Simulation summary

* orthorhombic BaBiMg2Sb in Cmcm, #63: r²SCAN total magnetic moment per atom 0.00 Bohr magnetons per atom
* tetragonal Cd2Pd2Sr in P4/nmm, #129: r²SCAN total magnetic moment per atom 0.00 Bohr magnetons per atom
* tetragonal LiPd5Se in P4/mmm, #123: r²SCAN total magnetic moment per atom 0.00 Bohr magnetons per atom
* CaYPS in P4/mmm: r²SCAN total magnetic moment per atom 0.00 Bohr magnetons per atom
* tetragonal GeP2Sr in I-42d, #122: r²SCAN total magnetic moment per atom 0.00 Bohr magnetons per atom
* trigonal ordered Rb0.5K0.5Cu2Si in P3m1, #156: r²SCAN total magnetic moment per atom 0.00 Bohr magnetons per atom
* orthorhombic GeRhV in Pnma, #62: r²SCAN total magnetic moment per atom 0.00 Bohr magnetons per atom
* LaBi3O4S2 in Amm2: r²SCAN total magnetic moment per atom 0.00 Bohr magnetons per atom
* monoclinic AlLiO6Si2 in C2/c, #15: r²SCAN total magnetic moment per atom 0.00 Bohr magnetons per atom
* Sb2SeI in P-3m1: rev-vdW-DF2 total magnetic moment per atom 0.00 Bohr magnetons per atom
* cubic Br6Cs2GaSc in Fm-3m, #225: r²SCAN+rVV10 total magnetic moment per atom 0.00 Bohr magnetons per atom
* Zr5Sn in Cmmm: r²SCAN total magnetic moment per atom 0.00 Bohr magnetons per atom
* tetragonal Ag2Br2C2HgN2 in P4mm, #99: r²SCAN+rVV10 total magnetic moment per atom 0.00 Bohr magnetons per atom
* orthorhombic LiN3Si2 in Cmc2_1, #36: BEEF-vdW total magnetic moment per atom 0.00 Bohr magnetons per atom
* tetragonal B4Co4Y in P4_2/nmc, #137: r²SCAN (remark: the magnetic order is undecided) total magnetic moment per atom 0.00 Bohr magnetons per atom
* trigonal CaHInSn in P3m1, #156: r²SCAN+rVV10 total magnetic moment per atom 0.00 Bohr magnetons per atom
* monoclinic MgZn12 in C2/m, #12: r²SCAN total magnetic moment per atom 0.00 Bohr magnetons per atom
* GaSBr in Pnma: r²SCAN+rVV10 total magnetic moment per atom 0.00 Bohr magnetons per atom
* KAcHf2O6 in Pmn21: GGA-PBEsol total magnetic moment per atom 0.00 Bohr magnetons per atom
* hexagonal BNb2Sb in P6_3/mmc, #194: r²SCAN total magnetic moment per atom 0.00 Bohr magnetons per atom
* hexagonal BSn2Ta6 in P-62m, #189: r²SCAN total magnetic moment per atom 0.00 Bohr magnetons per atom
* rhombohedral Li2Mo2N4Zn in R3m, #160: r²SCAN total magnetic moment per atom 0.00 Bohr magnetons per atom
* tetragonal F2PbTe2Tl in P4mm, #99: r²SCAN+rVV10 total magnetic moment per atom 0.00 Bohr magnetons per atom
* K2WO4 in C2/m: r²SCAN+rVV10 total magnetic moment per atom 0.00 Bohr magnetons per atom